| formula | symmetry | case | functional | result |
|---|---|---|---|---|
| ordered GeS₀.₅Se₀.₂₅Te₀.₂₅ | R3m, no. 160 | (112̄0) facet, 5.9 Å film | HSEsol | theoretical band gap 1.3 eV |
| Be₂Y₂SiO₇ | P4̄2₁m, no. 113 | (100) facet, 3.6 Å film | DFT (PBEsol) | ionization energy 6.1 eV |
| Nb₂AlCo₅ | C222, no. 21 | - | MACE-MPA-0 (machine-learned potential) | volume 13 Å³ per atom |
| ordered NbPd₂In₀.₅Ga₀.₅ | Pmmm, no. 47 | Zn atom occupying a Pd lattice site (Zn_Pd), 1 in 16 | r2SCAN meta-GGA | density of states within about 0.4 eV of the Fermi level 0.614 states/eV per atom |
| ZrFe₃B₂ | P6/mmm, no. 191 | Cr atom occupying a Fe lattice site (Cr_Fe), 1 in 18 | r2SCAN meta-GGA | density of states within about 0.4 eV of the Fermi level 0.540 states/eV per atom; spin polarisation near the Fermi level -32.62 %; net spin moment of the cell 26.49 μB; largest spin moment on one atom 1.889 μB |
| ordered Mg₀.₇₅Zn₀.₂₅WN₂ | C2/m, no. 12 | - | r2SCAN meta-GGA | volume 10 Å³ per atom |
| Ag2CdGeS4 | Pmn21 | - | DFT (PBEsol) | volume 22 Å³ per atom |
| Hf2N2Se | Immm | (100) surface, 12.4 Å film | DFT (PBEsol) | theoretical smallest direct gap 0.686 eV |
| SnPb₂Cd₂S₅ | Cm, no. 8 | - | PET-MAD-S 1.6+D3(BJ) (machine-learned potential) | highest zone-centre vibration of the computed cell 257.2 cm⁻¹ |
| CrRh₂Te₄ | C2/m, no. 12 | (110) facet, 11.3 Å film | SevenNet-0 (machine-learned potential) | surface energy 0.5 J/m² |
| Y₂PtIn | P4/mmm, no. 123 | - | rMS-RPBEl | density of states within about 0.2 eV of the Fermi level 0.600 states/eV per atom; mean Fermi velocity 5.062 10⁵ m/s |
| Ti₅TaAl₂C₄ | P3̄m1, no. 164 | neutral Ti vacancy (V_Ti) (site 3 of 3), 48-atom cell, from the pure elements | PET-OMat-S (machine-learned potential) | formation energy 7.1 eV |